Simulation summary

crystal & case & functional & remark & O 1s binding energy shift in the initial-state approximation, relative to the O mean in the pristine film [eV] & defect-induced initial-state shift in the O 1s binding energy of the same atom [eV] \\
\hline
amorphous oxide with a metal composition of In:Ga:Zn = 3:1:2 & O atom (bonded to 3 In and 1 Zn; 3.23 Å from the defect) at interstitial H (charge -1; as a hydroxyl; nearest metals In at 2.6 Å, In at 2.7 Å, In at 3.0 Å, In at 3.0 Å and In at 3.1 Å) & r2SCAN & not checked against measurements; a learned potential made the glass; the structure isn't a minimum in HSE06; it may ionize in a larger cell; metals trap two of the electrons, and in HSE06 such forms are almost never as stable as charge +1; includes a lasting rearrangement of the glass; without the cell's charged background, about 0.2 eV higher per unit of positive charge; with the core hole its sign may differ & -0.05 & -0.29 \\